{"formula": "C30H16N9", "sg": "P-1", "case": "at 2 GPa", "xc": "rVV10", "remark": "doubtful: the cells may be in different spin or electronic states, so their differences needn't come from the stated change", "theoretical band gap [eV]": 0.0}
{"formula": "ZnBi2Te", "sg": "R3m", "xc": "LDA", "theoretical band gap [eV]": 0.0}
{"formula": "HfZrSe2Te2", "sg": "P-3m1", "xc": "SCAN", "theoretical band gap [eV]": 0.0}
{"formula": "TiFePd2", "sg": "I4/mmm", "xc": "HSE06", "theoretical band gap [eV]": 0.0}